{"compound": "In1 S2 Sc1", "space_group": "R-3m, No. 166", "method": "WC", "K0 [GPa]": 58}
{"compound": "ordered In0.8Al0.2As", "space_group": "R3m, No. 160", "method": "HSE06", "volume per atom [A^3/atom]": 27.3}
{"compound": "SrSn2", "space_group": "P-3m1", "method": "PBEsol", "remark": "doubtful", "ρ × λ parallel to the c axis [10⁻¹⁶ Ω m²]": 147.1}
{"compound": "La3 S4 Sc1", "space_group": "Pm-3m, No. 221", "method": "HSE06", "volume per atom [A^3/atom]": 23.6}
{"compound": "Ag1 As1 O4 Pb1", "space_group": "P-1, No. 2", "method": "HSE06", "remark": "doubtful", "CBM effective mass [m_e]": 0.73}
{"compound": "Al1 C2 Sb1 Zr4", "space_group": "P-6m2, No. 187", "method": "MACE-MPA-0 (machine-learned potential)", "K0 [GPa]": 149}
{"compound": "Ga1 Se2 Y3", "space_group": "Immm, No. 71", "system": "(001) in-plane biaxial strain of -1%", "method": "r²SCAN", "N(E) within ~0.2 eV of EF [states/eV per atom]": 0.197, "strain energy [meV per atom]": 2.203, "mean biaxial stress (tension positive) [GPa]": -1.455}
{"compound": "Ba2 Nb1 O6 Ti1", "space_group": "Fm-3m, No. 225", "method": "r²SCAN", "volume per atom [A^3/atom]": 13.3}
{"compound": "Al1 F2 H1", "space_group": "C2/c, No. 15", "method": "PET-OMAD-S (machine-learned potential)", "K0 [GPa]": 50}
{"compound": "HfMo5Ga2", "space_group": "P-4m2", "method": "PBEsol", "volume per atom [A^3/atom]": 15.4}
{"compound": "ilmenite-type zinc metasilicate", "space_group": "R-3, No. 148", "system": "ε_[1-100] = -0.75%, uniaxial", "method": "HSE06", "lowest zone-center optical phonon frequency (negative if imaginary) [cm-1]": 145.5}
{"compound": "RuCu2Al3", "space_group": "P-3m1", "method": "HSE06", "lowest zone-center optical phonon frequency (negative if imaginary) [cm-1]": 122.2}
{"compound": "Ga2 La1 Mg1 Pd1", "space_group": "F222, No. 22", "method": "PBEsol", "remark": "doubtful: it relaxed to a cell whose proportions differ from the given one's by over 8%", "volume per atom [A^3/atom]": 20.2}
{"compound": "InAl3Bi4", "space_group": "Cm", "method": "AM05", "lowest zone-center optical phonon frequency (negative if imaginary) [cm-1]": 28.05}
{"compound": "Al1 Au1 Te2", "space_group": "I-42d, No. 122", "method": "PBEsol", "remark": "without LO-TO splitting", "highest-frequency Γ mode without LO–TO splitting [cm-1]": 307}
{"compound": "In1 N4 Sc2 Y1", "space_group": "Pmmm, No. 47", "method": "TM", "volume per atom [A^3/atom]": 12.6}